Relaxed structures from a DFT study of Cl on C's site next to P on Si's site in SiC (P63mc); 4H polytype

They can include metastable forms, forms that only their symmetry keeps from distorting, and reference structures, such as a clean host or a free molecule. Many lattices were held, and may come from another functional. Learned potentials proposed many of the starting structures, and made any amorphous part.

A supercell with the defect (47 C, 1 Cl, 1 P and 47 Si atoms, charge +2), relaxed in r2SCAN:
96
Lattice="9.2337 5.3311 0 -9.2337 5.3311 0 0 5.3311 10.0772" pbc="T T T"
Si -6.144 5.325 0.002
Si 3.067 5.325 0.003
Si -4.612 7.995 0
Si 1.534 7.995 0
Cl -1.542 2.669 1.859
C 1.567 2.659 1.885
C -6.138 5.326 1.894
C -3.103 5.336 1.871
C 0.026 5.337 1.867
C 3.057 5.325 1.895
C 6.136 5.308 1.882
C -4.605 7.997 1.886
C -1.54 8.049 1.863
C 1.527 7.999 1.889
C 4.585 7.99 1.885
C 0.019 10.639 1.882
Si -4.613 4.434 2.536
Si 1.534 4.434 2.535
Si 4.587 4.411 2.525
Si -6.105 7.095 2.526
Si -3.043 7.133 2.542
Si -0.036 7.133 2.54
Si 3.026 7.095 2.528
Si 1.571 9.744 2.526
Si -1.539 9.779 2.528
Si 0.28 1.614 2.619
Si 5.874 6.944 2.62
P -1.537 5.238 2.774
C 1.536 4.442 4.42
C -1.539 4.491 4.408
C -6.153 7.11 4.416
C -3.095 7.129 4.434
C 0.017 7.129 4.433
C 3.076 7.108 4.416
C 6.137 7.102 4.421
C -4.622 9.777 4.416
C -1.538 9.78 4.418
C 1.545 9.778 4.416
C 4.619 9.773 4.42
C 0.018 12.433 4.421
Si 3.078 5.336 5.045
Si -4.628 8.006 5.048
Si -1.539 7.998 5.04
Si 1.551 8.006 5.047
Si 7.694 8.003 5.001
Si 3.077 10.668 5.045
Si -3.111 5.362 5.069
Si 0.032 5.362 5.069
Si -7.674 8.009 5.06
Si 4.595 8.009 5.06
Si -3.082 10.645 5.052
Si 0.004 10.645 5.052
C 0.011 5.329 6.933
C -4.632 7.998 6.929
C -1.54 7.997 6.944
C 1.552 7.998 6.929
C 4.613 7.996 6.933
C -6.156 10.663 6.93
C -3.081 10.67 6.925
C 0.002 10.671 6.925
C 3.077 10.664 6.93
C 6.143 10.66 6.933
C -1.54 13.337 6.892
C 1.541 13.327 6.932
Si -1.54 6.189 7.517
Si -3.108 8.899 7.518
Si 0.028 8.899 7.517
Si 6.15 8.882 7.549
Si -1.541 11.559 7.545
Si 0.003 14.213 7.549
Si 1.549 6.224 7.561
Si -6.162 8.891 7.565
Si 3.082 8.892 7.564
Si -4.623 11.554 7.561
Si 1.543 11.555 7.561
Si 4.604 11.555 7.561
C -1.539 6.186 9.424
C -3.098 8.89 9.425
C 0.02 8.889 9.426
C 6.153 8.885 9.44
C -1.54 11.559 9.446
C 0.002 14.216 9.44
C 1.547 6.216 9.455
C -6.158 8.884 9.457
C 3.08 8.884 9.458
C -4.612 11.548 9.457
C 1.534 11.549 9.457
C 4.607 11.548 9.455
Si -1.538 7.986 9.664
Si 1.556 7.983 10.063
Si -9.213 10.65 10.058
Si -3.071 10.668 10.06
Si -0.006 10.67 10.059
Si 6.136 10.65 10.058
Si -1.539 13.346 10.066
Si 4.6 13.315 10.063

A supercell with the defect (47 C, 1 Cl, 1 P and 47 Si atoms, charge +2), relaxed in HSE06:
96
Lattice="9.2337 5.3311 0 -9.2337 5.3311 0 0 5.3311 10.0772" pbc="T T T"
Si -6.144 5.326 0.002
Si 3.067 5.325 0.002
Cl -1.542 2.67 1.861
C 1.567 2.66 1.885
C -6.139 5.327 1.894
C -3.101 5.338 1.873
C 0.024 5.339 1.869
C 3.057 5.326 1.895
C 6.136 5.308 1.882
C -4.606 7.999 1.885
C -1.54 8.047 1.864
C 1.529 8.001 1.888
C 4.585 7.99 1.885
C 0.019 10.639 1.882
Si -4.613 4.435 2.536
Si 1.534 4.435 2.536
Si 4.586 4.412 2.524
Si -6.105 7.096 2.526
Si -3.046 7.135 2.54
Si -0.032 7.135 2.539
Si 3.027 7.096 2.527
Si 1.572 9.744 2.525
Si -1.539 9.778 2.528
Si 0.28 1.614 2.619
Si 5.873 6.944 2.62
P -1.537 5.241 2.779
C 1.536 4.441 4.421
C -1.539 4.488 4.409
C -6.154 7.109 4.415
C -3.095 7.128 4.432
C 0.017 7.128 4.431
C 3.077 7.108 4.416
C 6.137 7.101 4.422
C -4.622 9.776 4.416
C -1.538 9.779 4.419
C 1.545 9.778 4.416
C 4.62 9.772 4.421
C 0.018 12.432 4.421
Si 3.078 5.335 5.045
Si -4.628 8.005 5.047
Si -1.539 7.996 5.038
Si 1.551 8.006 5.046
Si 7.694 8.002 5.001
Si 3.078 10.667 5.045
Si -3.11 5.361 5.068
Si 0.031 5.361 5.068
Si -7.674 8.008 5.06
Si 4.595 8.008 5.06
Si -3.082 10.644 5.052
Si 0.004 10.645 5.052
C 0.011 5.329 6.933
C -4.632 7.998 6.929
C -1.54 7.996 6.945
C 1.552 7.998 6.929
C 4.613 7.996 6.933
C -6.156 10.663 6.93
C -3.082 10.67 6.925
C 0.002 10.671 6.925
C 3.076 10.664 6.93
C 6.143 10.66 6.933
C -1.54 13.337 6.893
C 1.541 13.327 6.933
Si -1.54 6.188 7.517
Si -3.108 8.899 7.517
Si 0.028 8.899 7.517
Si 6.15 8.882 7.549
Si -1.541 11.559 7.545
Si 0.003 14.213 7.549
Si 1.548 6.224 7.56
Si -6.162 8.892 7.564
Si 3.082 8.892 7.564
Si -4.623 11.554 7.562
Si 1.543 11.554 7.561
Si 4.604 11.555 7.561
C -1.539 6.185 9.424
C -3.098 8.89 9.426
C 0.02 8.89 9.426
C 6.153 8.885 9.44
C -1.54 11.56 9.446
C 0.002 14.216 9.44
C 1.547 6.217 9.454
C -6.158 8.885 9.457
C 3.08 8.884 9.457
C -4.612 11.548 9.458
C 1.534 11.549 9.457
C 4.607 11.548 9.455
Si -1.538 7.986 9.662
Si 1.557 7.984 10.062
Si -9.213 10.65 10.057
Si -3.071 10.669 10.061
Si -0.006 10.67 10.06
Si 6.136 10.65 10.057
Si -4.612 13.326 10.076
Si -1.539 13.345 10.066
Si 1.534 13.326 10.076
Si 4.6 13.316 10.062

A supercell with the defect (47 C, 1 Cl, 1 P and 47 Si atoms, charge +2), relaxed in PBEsol:
96
Lattice="9.2337 5.3311 0 -9.2337 5.3311 0 0 5.3311 10.0772" pbc="T T T"
Si -6.144 5.326 0.002
Si 3.068 5.325 0.003
Cl -1.543 2.688 1.867
C 1.568 2.663 1.883
C -6.139 5.329 1.894
C -3.099 5.337 1.875
C 0.023 5.339 1.87
C 3.057 5.328 1.894
C 6.139 5.304 1.88
C -4.608 8 1.884
C -1.54 8.041 1.866
C 1.53 8.003 1.887
C 4.583 7.993 1.883
C 0.017 10.636 1.88
Si -4.614 4.435 2.535
Si 1.535 4.436 2.535
Si 4.587 4.415 2.524
Si -6.109 7.096 2.526
Si -3.054 7.139 2.539
Si -0.025 7.138 2.537
Si 3.03 7.096 2.528
Si 1.571 9.748 2.526
Si -1.539 9.778 2.528
Si 0.281 1.612 2.62
Si 5.87 6.941 2.621
P -1.535 5.228 2.775
C 1.537 4.441 4.419
C -1.539 4.486 4.406
C -6.154 7.109 4.415
C -3.094 7.127 4.43
C 0.016 7.126 4.429
C 3.077 7.107 4.415
C 6.138 7.102 4.424
C -4.621 9.776 4.415
C -1.538 9.779 4.418
C 1.544 9.778 4.416
C 4.619 9.772 4.419
C 0.017 12.433 4.424
Si 3.078 5.335 5.044
Si -4.628 8.005 5.047
Si -1.539 7.997 5.039
Si 1.551 8.006 5.046
Si 7.694 8.002 5.003
Si 3.077 10.668 5.045
Si -3.111 5.361 5.068
Si 0.032 5.361 5.068
Si -7.674 8.008 5.06
Si 4.594 8.008 5.06
Si -3.081 10.644 5.052
Si 0.003 10.645 5.053
C 0.011 5.328 6.933
C -4.632 7.997 6.929
C -1.54 7.996 6.945
C 1.552 7.997 6.929
C 4.613 7.995 6.934
C -6.156 10.663 6.93
C -3.081 10.671 6.926
C 0.002 10.671 6.926
C 3.076 10.663 6.93
C 6.142 10.659 6.933
C -1.54 13.337 6.893
C 1.541 13.327 6.933
Si -1.541 6.188 7.518
Si -3.108 8.899 7.518
Si 0.027 8.899 7.518
Si 6.15 8.881 7.549
Si -1.541 11.56 7.546
Si 0.002 14.212 7.55
Si 1.548 6.224 7.561
Si -6.162 8.892 7.564
Si 3.081 8.892 7.564
Si -4.623 11.554 7.562
Si 1.543 11.554 7.562
Si 4.604 11.555 7.561
C -1.539 6.182 9.426
C -3.1 8.892 9.427
C 0.023 8.891 9.427
C 6.154 8.883 9.44
C -1.54 11.559 9.446
C 0.002 14.215 9.44
C 1.547 6.217 9.455
C -6.158 8.886 9.457
C 3.08 8.885 9.457
C -4.613 11.548 9.458
C 1.535 11.55 9.457
C 4.608 11.548 9.456
Si -1.538 7.985 9.665
Si 1.557 7.985 10.062
Si -9.214 10.649 10.058
Si 6.137 10.649 10.058
Si -3.071 10.669 10.061
Si -0.005 10.67 10.06
Si -4.612 13.327 10.074
Si -1.538 13.344 10.067
Si 1.535 13.327 10.075
Si 4.601 13.317 10.063

A supercell with the defect (47 C, 1 Cl, 1 P and 47 Si atoms, charge +2), relaxed in RPBE:
96
Lattice="9.2337 5.3311 0 -9.2337 5.3311 0 0 5.3311 10.0772" pbc="T T T"
Si -6.144 5.326 0.002
Si 3.068 5.325 0.002
Cl -1.543 2.682 1.864
C 1.568 2.663 1.883
C -6.14 5.328 1.893
C -3.104 5.335 1.872
C 0.027 5.337 1.867
C 3.058 5.327 1.894
C 6.139 5.305 1.88
C -4.607 7.998 1.885
C -1.54 8.044 1.865
C 1.528 8.001 1.888
C 4.583 7.994 1.883
C 0.017 10.636 1.88
Si -4.616 4.435 2.536
Si 1.536 4.435 2.535
Si 4.587 4.414 2.524
Si -6.108 7.096 2.526
Si -3.05 7.136 2.54
Si -0.029 7.136 2.538
Si 3.029 7.096 2.527
Si 1.571 9.747 2.526
Si -1.539 9.778 2.528
Si 0.283 1.612 2.621
Si 5.869 6.941 2.622
P -1.536 5.234 2.777
C 1.536 4.442 4.419
C -1.539 4.484 4.41
C -6.154 7.109 4.415
C -3.095 7.128 4.432
C 0.017 7.128 4.431
C 3.077 7.108 4.415
C 6.138 7.102 4.425
C -4.621 9.777 4.415
C -1.538 9.779 4.418
C 1.544 9.778 4.416
C 4.619 9.773 4.419
C 0.017 12.433 4.424
Si 3.078 5.335 5.044
Si -4.629 8.006 5.047
Si -1.539 7.997 5.039
Si 1.551 8.006 5.046
Si 7.694 8.001 5.004
Si 3.077 10.668 5.045
Si -3.111 5.361 5.068
Si 0.032 5.361 5.068
Si -7.674 8.008 5.06
Si 4.595 8.008 5.06
Si -3.081 10.645 5.052
Si 0.004 10.645 5.052
C 0.012 5.328 6.934
C -4.632 7.997 6.929
C -1.54 7.996 6.946
C 1.553 7.997 6.929
C 4.613 7.996 6.933
C -6.156 10.663 6.93
C -3.081 10.671 6.926
C 0.002 10.672 6.926
C 3.076 10.664 6.93
C 6.142 10.659 6.934
C -1.54 13.337 6.894
C 1.541 13.327 6.933
Si -1.54 6.188 7.518
Si -3.109 8.899 7.518
Si 0.028 8.899 7.518
Si 6.15 8.881 7.55
Si -1.541 11.56 7.546
Si 0.003 14.212 7.55
Si 1.549 6.224 7.561
Si -6.162 8.892 7.565
Si 3.082 8.892 7.564
Si -4.623 11.554 7.562
Si 1.543 11.555 7.562
Si 4.604 11.555 7.562
C -1.539 6.181 9.426
C -3.101 8.892 9.426
C 0.024 8.892 9.427
C 6.153 8.884 9.439
C -1.54 11.559 9.446
C 0.002 14.215 9.44
C 1.547 6.217 9.454
C -6.159 8.885 9.457
C 3.081 8.885 9.457
C -4.613 11.549 9.457
C 1.535 11.55 9.457
C 4.608 11.548 9.455
Si -1.538 7.986 9.658
Si 1.557 7.984 10.062
Si -9.213 10.649 10.058
Si 6.136 10.649 10.058
Si -3.072 10.669 10.06
Si -0.005 10.67 10.059
Si -4.612 13.327 10.075
Si -1.539 13.344 10.066
Si 1.535 13.327 10.075
Si 4.6 13.317 10.062
